Computed values

HfZrO4 [Pc], N on O's site next to W on Hf's site, polar orthorhombic phase, Hf and Zr in alternate (001) planes, charge 0, spin 1/2, on the O site with 2 Hf and 1 Zr at a mean 2.11 Å, about C1 symmetry, nucleus: Hf with 7 O at 2.02 to 2.31 Å, 3.77 Å from the atom with the most spin by DD-PBE0 on HSE06 geometries → net spin within the atom's Voronoi cell 0.004 electrons
monoclinic zirconium dioxide [#14], complex formed by Ta replacing Zr and N replacing O, charge -1, spin 1/2, on the O site with 4 Zr at a mean 2.21 Å, about C1 symmetry, nucleus: Zr with 6 O at 2.08 to 2.29 Å and 1 N at 2.12 Å, 3.93 Å from the atom with the most spin by PBEsol on HSE06 geometries → net spin within the atom's Voronoi cell 0.037 electrons
wurtzite gallium nitride, complex formed by Si replacing Ga and Mn replacing Ga, charge +1, spin 2, about Cs symmetry, nucleus: Si with 4 N at 1.75 to 1.79 Å, part of the defect, 3.2 Å from the atom with the most spin by HSE06 hybrid DFT → net spin within the atom's Voronoi cell 0.009 electrons, net s-electron spin within the atom's projector augmented-wave sphere 0.001 electrons, Np↑ − Np↓ in the atom's PAW sphere 0.002 electrons, d-projected spin magnetization within the atom's PAW sphere 0.002 electrons
β-gallium(III) oxide, complex formed by an O-site vacancy and Ca replacing Ga, charge +3, spin 1, on the Ga site with 4 O at a mean 1.84 Å and the O site with 3 Ga at a mean 1.91 Å, about C1 symmetry, nucleus: Ga with 6 O at 1.92 to 2.07 Å, 2.07 Å from the atom with the most spin, mean of 2 alike by PBEsol on HSE06 geometries → net spin within the atom's Voronoi cell -0.006 electrons
diamond cubic Si [Fd-3m], Sn on Si's site next to interstitial Ni, charge +1, spin 1/2, about Cs symmetry, nucleus: Si with 4 Si at 2.36 Å, 5.9 Å from the atom with the most spin, mean of 2 alike by PBEsol on HSE06 geometries (remark: sensitive to the k-mesh) → net spin within the atom's Voronoi cell 0.015 electrons
cubic yttria [#206], complex formed by Zr replacing Y and F replacing O, charge +1, spin 1/2, on the Y site with 6 O at a mean 2.28 Å, about C1 symmetry, nucleus: Y with 6 O at 2.24 to 2.33 Å, 3.62 Å from the atom with the most spin by r2SCAN on HSE06 geometries → net spin within the atom's Voronoi cell 0.065 electrons
4H-SiC [P63mc], S on C's site next to interstitial F, 4H polytype, charge 0, spin 1/2, on the hexagonal site of C, about Cs symmetry, nucleus: Si with 3 C at 1.84 to 1.85 Å and 1 S at 2.16 Å, with the most spin by DD-PBE0 on HSE06 geometries (remark: probably depends on the cell's size; a mean over unlike nuclei or directions) → net spin within the atom's Voronoi cell 0.169 electrons
monoclinic hafnia [#14], complex formed by an O-site vacancy and Nb replacing Hf, charge -1, spin 1, on the O site with 4 Hf at a mean 2.20 Å, about C1 symmetry, nucleus: Nb with 6 O at 2.12 to 2.26 Å, part of the defect and with the most spin by HSE06 hybrid DFT → net spin within the atom's Voronoi cell 1.491 electrons, net s-electron spin within the atom's projector augmented-wave sphere 0.012 electrons, Np↑ − Np↓ in the atom's PAW sphere 0.015 electrons, d-projected spin magnetization within the atom's PAW sphere 1.341 electrons
zinc-blende gallium arsenide [#216], complex formed by Si replacing As and antisite Ga on the As sublattice, charge +1, spin 1, about Cs symmetry, nucleus: Ga with 3 As at 2.43 to 2.46 Å and 1 Ga at 2.58 Å, 2.58 Å from the atom with the most spin by HSE06 hybrid DFT (remark: the ground state is unsure) → net spin within the atom's Voronoi cell 0.151 electrons, net s-electron spin within the atom's projector augmented-wave sphere 0.008 electrons, Np↑ − Np↓ in the atom's PAW sphere 0.109 electrons, d-projected spin magnetization within the atom's PAW sphere 0.015 electrons
β-silicon nitride, complex formed by antisite Si on the N sublattice and antisite Si on the N sublattice, charge -1, spin 1/2, on the N site with 3 Si at a mean 1.73 Å and the N site with 3 Si at a mean 1.73 Å, about C1 symmetry, nucleus: Si with 4 N at 1.70 to 1.77 Å, 2.99 Å from the atom with the most spin by PBEsol on HSE06 geometries (remark: this charge is never the stable one) → net spin within the atom's Voronoi cell 0.020 electrons
hafnon (hafnium silicate), Mn replacing Hf, charge -2, spin 5/2, about D2d symmetry, nucleus: Mn with 8 O at 2.17 to 2.42 Å, part of the defect and with the most spin by PBEsol on HSE06 geometries → net spin within the atom's Voronoi cell 4.587 electrons
alpha-aluminum oxide [#167], complex formed by Zr replacing Al and Cl replacing O, charge +1, spin 1/2, about C1 symmetry, nucleus: Al with 5 O at 1.77 to 2.03 Å and 1 Cl at 2.13 Å, 4.09 Å from the atom with the most spin by DD-PBE0 on HSE06 geometries → net spin within the atom's Voronoi cell 0.009 electrons